MgSbSe₂I (C2/m), uniaxially strained by +0.8% along [100]
functional: r²SCAN
calculated electronic band gap: 1.58 eV

HfV2PtS8 (C2/m)
functional: MVS
DOS within ~0.4 eV of E_F: 0.344 states/eV per atom
spin polarization near the Fermi level: 88.12 %
largest single-site spin moment (m_max): 1.136 Bohr magnetons

RuCoNiAl3 (P4mm)
functional: HSE
C33: 372.0 GPa
C44: 123.5 GPa
ν_VRH: 0.232
polycrystalline longitudinal elastic wave velocity v_l: 7.270 km s⁻¹
speed of sound (shear waves, polycrystal): 4.294 km s⁻¹
elastic-constant Debye temperature T_D: 617.0 K

CsCdAs (P4/nmm)
functional: GGA-PBEsol
formation energy per atom: -0.43 eV/atom

Mo₂CrS₂Se₄ (P3m1)
functional: DFT-LDA
remark: not the ground state; doubtful; without LO-TO splitting
ω_max(Γ): 477 cm-1

ordered Cd₀.₅Mg₀.₅O (P4/mmm)
functional: M05-2X
calculated electronic band gap: 5.65 eV

HfRuC (P-62m)
functional: PET-OMAD-S (machine-learned potential)
modulus of rigidity (Hill average): 156.0 GPa
E_VRH: 392.1 GPa
C11: 471.3 GPa
C12: 151.9 GPa
C13: 182.8 GPa
C33: 440.4 GPa

CdIr2Sn2 (P-3m1)
functional: r²SCAN
length of lattice vector a: 4.515 Å
cell parameter along the c axis: 5.490 Å
mass per unit volume: 12.58 g cm⁻³
average nearest-neighbor distance ⟨d_NN⟩: 2.687 Å
shortest center-to-vertex distance in the Ir coordination polyhedron: 2.662 Å
largest Ir–ligand distance in the first coordination shell: 2.829 Å

ordered Cd₀.₇₅Hg₀.₂₅S₀.₇₅Te₀.₂₅ (R3m)
functional: vdW-DF
directionally averaged hole effective mass (harmonic mean): 0.133 m0
modulus of rigidity (Hill average): 11.07 GPa
E_VRH: 30.87 GPa
C11: 65.16 GPa
C12: 43.10 GPa

B₃PAsSb (P3m1)
functional: GGA-PBEsol
K_0: 133 GPa

Ag₃SiF₇ (Cm)
functional: QSGW
calculated electronic band gap: 5.35 eV

ScPtSn (P6₃mc)
functional: PET-MAD-S 1.6 (machine-learned potential)
wavenumber of the lowest-lying optical phonon at the Brillouin zone centre (negative if imaginary): 66.13 cm-1

FeCo2Ga4 (I4/mmm)
functional: DFT-LDA
remark: doubtful: the cells may be in different spin or electronic states, so their differences needn't come from the stated change
DOS within ~0.4 eV of E_F: 0.614 states/eV per atom

YScAg₂ (P4/mmm), cell parameters taken from YScCu₂
functional: HSE
calculated electronic band gap: 0.00 eV

ordered AlP₀.₆As₀.₄ (R3m)
functional: DFT-LDA
calculated electronic band gap: 1.25 eV

ordered Mo₀.₇₅W₀.₂₅ (Fm3̄m)
functional: PBEsol+DMFT
largest paramagnetic-state d-shell local moment at long times: 0.081 Bohr magnetons
largest instantaneous d-shell moment m_inst: 1.746 Bohr magnetons
QP mass enhancement: 1.073